First-principles data

bare (10-10) β-Si3N4, surface N atom (bonded to 3 Si; 2.0 Å below the adsorbate-free surface's top heavy atom; one of 2 alike) beside intact adsorbed acetic acid, 0.76 nm⁻² coverage; HSE06 ΔSCF on r²SCAN+rVV10 geometries (remark: its lab check passed, but had no case like this; at best metastable, as a reacted form is lower; a bond of the surface opens); N 1s binding energy (referenced to the vacuum level of the adsorbate-free surface, calibrated to one measured line) 403.25 eV; XPS chemical shift of N 1s from the substrate component -0.34 eV
amorphous InGaZnO_x (In/Ga/Zn molar ratio 2/3/1), Zn atom (bonded to 5 O; 2.84 Å from the defect) at an O vacancy holding two H (charge +2; as one H on metal and a hydroxyl; the missing O was bonded to 1 In, 2 Ga and 1 Zn; nearest metals Ga at 1.8 Å, Ga at 2.3 Å, In at 2.4 Å, Zn at 2.8 Å and Ga at 3.4 Å); LAK on r²SCAN geometries (remark: such values missed their lab check; a learned potential made the glass); ⁶⁷Zn NMR quadrupolar coupling parameter C_Q 22.4 MHz
ZrSiO4 (I4_1/amd), fluorine–vacancy complex (F_O–V_Zr), charge-state-specific ground-state geometry; hybrid DFT (HSE06) (remark: not checked against measurements); variation in defect formation energy with Fermi level at the top of the valence band, charge state -3, isotropic volume change of -1.5% 198 meV; variation in defect formation energy with Fermi level at the top of the valence band, charge state -3, isotropic volume change of +1.5% -240 meV; strain-induced shift in formation energy under -2% in-plane biaxial strain on (001), q = -3, E_F = E_VBM 105 meV; strain-induced shift in formation energy under +2% in-plane biaxial strain on (001), q = -3, E_F = E_VBM -351 meV; change in defect formation energy at -1% strain under uniaxial stress along [100] for charge state -3, most favorable orientation, Fermi level at the VBM 30 meV; change in defect formation energy at +1% strain under uniaxial stress along [100] for charge state -3, most favorable orientation, Fermi level at the VBM -82 meV
bare In0.5Ga0.5As(110), etch step Cl2(g) → Cl (on 1 As) + Cl (on 1 Ga) (Cl2 breaking its Cl-Cl bond), 1.46 nm² cell; RPBE//r²SCAN+rVV10 (remark: not checked against measurements; the alloy is an ordered stand-in); reaction energy from separated reactants to product -2.10 eV
InP (F-43m), substitutional Cu on the In site at a perfect screw dislocation, Burgers vector 1/2⟨110⟩, line along ⟨110⟩, core structure: glide set, reconstructed with a double period, one defect per 16.7 Å of line; HSE06 on r²SCAN geometries (remark: the same calculation in r2SCAN missed its lab check in Si); dislocation binding energy with the Fermi level at the middle of the band gap, positive if attractive, defect charge -2 in the bulk and 0 at the dislocation core 1.71 eV; dislocation binding energy of the defect with charge 0, positive if attractive 2.20 eV; dislocation binding energy of the defect with charge -2, positive if attractive 0.27 eV
amorphous In-Ga-O with In:Ga = 1:1, In atom (bonded to 5 O; 2.60 Å from the defect) at interstitial H (charge +1; as a hydroxyl; nearest metals Ga at 2.5 Å, In at 2.6 Å, Ga at 2.6 Å, Ga at 2.7 Å and In at 2.8 Å); LAK on r²SCAN geometries (remark: such values missed their lab check, which had only other elements; a learned potential made the glass; includes a lasting rearrangement of the glass); QCC C_Q for In-115 -146 MHz
fluorinated bixbyite Y2O3(111), F areal density 3.1 × 10¹⁴ cm⁻², reaction Y(OCH3)3* → Y vacancy + Y(OCH3)3(g) at a top Y atom (originally bonded to 3 O and 3 F), simulation cell with a 1.94 nm² cross-section parallel to the surface; rev-vdW-DF2//r²SCAN+rVV10 (remark: not checked against measurements); energy cost of releasing the etch product from the surface into the gas phase 8.00 eV
sphalerite (ZnS), aluminum interstitial (Al_i), at the global minimum of its migration energy profile; DFT-PBEsol (remark: a rival form or path lies close; not checked against measurements); Ω_rel for q = +1 with E_F at the valence-band maximum 20.7 Å³; Ω_rel for q = +1 with E_F at the conduction-band minimum 29.4 Å³
a C vacancy near the interface of SiO2 on 4H-SiC(1-100), 2.0 Å into the 4H-SiC from interface 1, at a site bonded to 4 Si; hybrid DFT (HSE06) (remark: one site in one model); integrated spin density in charge state 0 0.00 μB; closest Si–Si distance across the vacancy at charge 0 2.62 Å
hydroxylated (-111) surface of monoclinic ZrO2 with 4.5 bridging OH groups per nm², O atom (bonded to S) of intact adsorbed MeSO3H, 0.75 nm⁻² coverage; HSE06 ΔSCF on r²SCAN+rVV10 geometries (remark: its lab check passed, but had no case like this; at best metastable, as a reacted form is lower; a bond of the surface opens); O 1s binding energy (referenced to the vacuum level of the adsorbate-free surface, calibrated to one measured line) 537.00 eV; XPS chemical shift of O 1s from the substrate component 2.37 eV
amorphous SiO2 with 4.1 F per nm², ligand transfer F* + Al(C2H5)3 → C2H5* + AlF(C2H5)2, which hands C2H5 to a top Si atom (originally bonded to 3 O and 1 F), 1.45 nm² cell; HSE06-D3(BJ)//r²SCAN+rVV10 (remark: r2SCAN+rVV10 missed its lab check on barriers; a higher saddle may lie on the way; a more strongly bound state lies off this path; one patch of a glass that a learned potential made; the surface is metastable, as it has a lower form); overall barrier including desorption (largest rise from any state to a later one) 0.96 eV
P21/c HfO2 with 6.25% of the cations replaced by Ca and 6.25% by W, unstressed, disorder represented by a single Hf28Ca2W2O64 quasirandom cell; DFT (r2SCAN) (remark: not checked against measurements); pseudocubic lattice parameter, shortest axis 5.122 Å; intermediate axis length of the pseudocubic unit cell 5.188 Å; largest pseudocubic lattice parameter 5.297 Å
Ge, substitutional technetium dopant (Tc_Ge), total spin moment of 1 μB in the 0 charge state and 0 μB in the -1 charge state; DD-r²SCAN (remark: such values missed their lab check); Franck–Condon relaxation energy in charge state 0 after a vertical transition from charge state -1 0.05 eV; S (q = 0, from the q = -1 geometry) 2.7; effective phonon energy ħΩ in charge state 0, along the 0/-1 configuration coordinate 21 meV; Franck–Condon relaxation energy in charge state -1 after a vertical transition from charge state 0 0.06 eV; S (q = -1, from the q = 0 geometry) 2.6; effective phonon energy ħΩ in charge state -1, along the 0/-1 configuration coordinate 21 meV
Si, gold–antimony complex (Au_Si–Sb_Si), charge-state-specific ground-state geometry; DFT (r2SCAN) (remark: the spin is unsure); relaxation volume ΔV_rel of the 0 charge state 14.5 Å³; minimum dE_f/dε over defect orientations for biaxial tensile strain in the (001) plane, charge state 0 -231 meV/%; maximum dE_f/dε over defect orientations for biaxial tensile strain in the (001) plane, charge state 0 -51 meV/%; dE_f/dε for uniaxial stress ∥ [110] (ε > 0 in tension, q = 0, min. over orientations) -127 meV/%; strain derivative of the defect formation energy for uniaxial stress along [110] (tensile strain positive), charge state 0, maximum over defect orientations 16 meV/%
single W adatom on the Cu(111) surface alloy with 25 at.% Cr in the outermost layer; DFT-PBEsol (remark: not checked against measurements; a lower route may have been missed; functionals disagree on its spin; the added element's arrangement is assumed); hopping barrier along the easiest diffusion direction 1.228 eV
Y/V co-doped tetragonal HfO2 (P42/nmc) with 3.12% Y and 3.12% V on the cation sites, unstressed, disorder represented by a single Hf30YVO64 quasirandom cell; DFT (r2SCAN) (remark: the same calculation in r2SCAN+rVV10 missed its lab check; the tetragonal cell is distorted, and is tetragonal only on average); total energy relative to the ferroelectric orthorhombic phase (Pca21) 33.6 meV per formula unit
AgBiP2Se6 (monolayer, CuInP2S6-type), P↑, relaxed from a polar initial configuration; DFT (r2SCAN) (remark: not checked against measurements; it has no polar well); lattice parameter 6.710 Å; thickness from atomic positions (z_max − z_min) 3.58 Å; electrostatic potential difference (top vacuum minus bottom vacuum) 0.027 V
amorphous Ga-Zn-O with Ga:Zn = 1:2, O atom (of a hydroxyl; neighbours Zn at 2.05 Å (which has 4 O), Ga at 2.19 Å (5 O), Zn at 2.19 Å (5 O); H at 0.968 Å; 0.97 Å from the defect) at interstitial H (charge -1; as a hydroxyl; nearest metals Zn at 2.5 Å, Zn at 2.6 Å, Ga at 2.7 Å, Zn at 2.7 Å and Ga at 2.7 Å); LAK ΔSCF on r²SCAN geometries (remark: a learned potential made the glass; metals trap two of the electrons, and in HSE06 such forms are almost never as stable as charge +1; includes a lasting rearrangement of the glass; without the cell's charged background, about 0.2 eV higher per unit of positive charge); XPS chemical shift ΔE_b of the O 1s level relative to its mean in the defect-free film 1.50 eV
HfO2(-111) (monoclinic, hydroxylated, 2.3 terminal OH nm⁻² + 2.3 bridging OH nm⁻²), surface Hf atom (bonded to 6 O, and to O of the adsorbate; 1.8 Å below the adsorbate-free surface's top heavy atom) beside the adsorbed product of the step O-SiH2(NHtBu)* + H2O → O-SiH2(OH)* + tBuNH2 (earlier: SiH2(NHtBu)2 binds at O-H and loses NHtBu as tBuNH2), 0.76 nm⁻² coverage; r²SCAN+rVV10 (remark: the product may have lower forms); smallest bond length d(Hf–O) 2.03 Å; max. Hf-O bond distance 2.29 Å; bond length between surface Hf and adsorbate O 2.24 Å
TaN (P-62m), iron diffusing by the vacancy mechanism, replacing tantalum, with a tantalum-site vacancy as its partner; DFT (r2SCAN); Bader charge on Fe in the most stable configuration 0.87 e; μ(Fe) in the lowest-energy state 3.14 μB; relaxation volume in the lowest-energy state -5.8 Å³; closest Fe-N contact in the lowest-energy structure 1.97 Å
SrF2 (Fm-3m), fluorite, sheared on the (111) plane in the [11-2] direction, all other stresses relaxed to zero; DFT (r2SCAN) (remark: not checked against measurements; in r2SCAN an instability sets in before the peak); engineering shear strain at peak shear stress 31.5 %
amorphous InGaZnO_x (In/Ga/Zn molar ratio 1/3/2), metal atom (of those within 4 Å) whose 1s level changes most at an O vacancy (charge +2); HSE06 on r²SCAN geometries (remark: such values missed their lab check; a learned potential made the glass; some sites include a lasting rearrangement of the glass); average magnitude of C_Q(⁷¹Ga) over 14 such Ga sites 29.4 MHz; lowest absolute value of e²qQ/h (C_Q) for ⁷¹Ga among 14 such sites occupied by gallium 7.7 MHz; highest gallium-71 quadrupolar coupling magnitude C_Q across 14 sites where the atom is gallium 65.6 MHz; 1σ scatter in the magnitude of C_Q(⁷¹Ga) over 14 sites occupied by Ga 15.6 MHz
single Cs atom on free-standing monolayer 1H-MoSe2 with a single Mo vacancy, saddle-point geometry for through-sheet diffusion; r²SCAN+rVV10; normal distance to the central plane of the 2D layer 0.00 Å; q_Bader(Cs) 0.61 e; local magnetic moment on the Cs atom from Hirshfeld partitioning 0.03 μB; net magnetic moment (spin) 1 μB; shortest Cs-Se distance 3.00 Å; shortest Cs-Mo distance 3.53 Å
Pd diffusion in fcc Ir (bulk); RPBE (remark: the same calculation in r2SCAN missed its lab check); diffusion activation energy Q, including any defect formation 3.91 eV